HNMe2 adsorbed on α-cristobalite SiO2(101) with 4.9 single silanols per nm², molecularly adsorbed at 0.61 per nm²
functional: rev-vdW-DF2//r²SCAN+rVV10
remark: the same calculation in r2SCAN+rVV10 missed its lab check
adsorption energy (negative if bound): -0.86 eV